First-principles data

When a Zr atom (bonded to H, 3 N and C, and to 2 Ru of the surface) of intact adsorbed ZrCp(NMe2)3 on clean Ru(0001) surface (coverage 0.99 per nm²) is calculated with r2SCAN ΔSCF on r2SCAN+rVV10 geometries (remark: its lab check passed, but had no case like this; partly dissociated, with a bond stretched by over 18%; its calibration, in a metal, may not carry over; less sure for a transition metal in a compound), the E_B(Zr 3d5/2) (E_F = 0, calibrated to one experimental line) is 179.94 eV. We ran HSE06 on a substitutional N impurity at the O site in alpha-quartz GeO2 in P3_121, trigonal (net spin 2 μB at charge +1 and 1 μB at charge 0) (remark: the same atoms are lower as another defect; such values missed their lab check) and found that its PL FWHM (0 K, electron capture, initial charge +1) is 0.60 eV. When one Ne atom in amorphous Zr2Al2O7 (at one cell's bottleneck, in a ring of 3 Al, 2 Zr and 5 O atoms, centred 1.2 Å from the nearest atom of the undisturbed glass, closest contact Ne to O 2.11 Å) is calculated with r2SCAN+rVV10 (remark: a learned potential made the glass; bonds of the glass change; counted from a lower form of the glass), the distance covered in the barrier-crossing hop is 4.0 angstrom, the max. net displacement of a matrix atom in the diffusion jump is 0.2 angstrom, the migration energy E_m for that individual jump from its shallower side, computed with coarser settings is 2.07 eV and the diffusion barrier of that individual hop from its more stable site, with coarser settings is 2.58 eV. When a Ga atom (bonded to 4 O; 3.20 Å from the defect) at an O vacancy holding one H (charge +1; as H on metal; the missing O was bonded to 3 Ga; nearest metals Ga at 1.9 Å, Ga at 2.3 Å, Ga at 2.7 Å, Ga at 2.9 Å and Ga at 2.9 Å) in amorphous In-Ga-O with In:Ga = 1:2 is calculated with r2SCAN (remark: not checked against measurements; a learned potential made the glass; without the cell's charged background, about 0.2 eV higher per unit of positive charge; with the core hole its sign may differ), the initial-state Ga 1s core-level shift (CLS) from the mean Ga binding energy in the defect-free film is -0.31 eV and the change in the atom's initial-state Ga 1s binding energy on introducing the defect is -0.12 eV. We ran r2SCAN on B_Mo substitutional defect in amorphous Mo2C (mean over sites) (remark: a learned potential made the glass) and found that its Q_B(B) is -0.29 e, its volume enclosed by the zero-flux surfaces around B is 9.3 Å^3, its magnetic moment per B atom is 0 Bohr magnetons and its d_NN of B is 1.91 angstrom. When an As-site vacancy near the interface of Al2O3 atop As-terminated GaAs(001) (3.6 Å into the GaAs from interface 1, the upper As-terminated (001) face of GaAs against Al2O3, at a site bonded to 4 Ga) is calculated with r2SCAN (remark: one site in one model; one charge is only metastable; the same calculation in HSE06 missed its lab check), the E(+3/+2) − E_V, with E_V of GaAs is -0.01 eV. When an O atom (bonded to 2 In and 1 Ga; 3.49 Å from the defect) at an O vacancy (charge 0; the missing O was bonded to 3 In; nearest metals In at 1.5 Å, In at 2.3 Å, In at 2.8 Å, In at 3.8 Å and In at 3.9 Å) in amorphous InGaZnO_x (In/Ga/Zn molar ratio 4/1/1) is calculated with r2SCAN (remark: not checked against measurements; a learned potential made the glass; includes a lasting rearrangement of the glass; with the core hole its sign may differ), the initial-state O 1s core-level shift (CLS) from the mean O binding energy in the defect-free film is -0.20 eV and the change in the atom's initial-state O 1s binding energy on introducing the defect is -0.36 eV. We ran PBEsol on r2SCAN geometries on Sb impurity in Ta in Im-3m, cubic (remark: the same calculation in r2SCAN missed its lab check on differences between solutes) and found that its equilibrium activation energy for diffusion by the vacancy mechanism, relative to its most stable site is 3.78 eV.